* LaAlS₃ [R3̄c]: OFR2 (remark: doubtful: the cell and its end members may not have kept one structure) mixing energy relative to La₂S₃ and Al₂S₃ in the R3̄c structure 13.54 meV atom⁻¹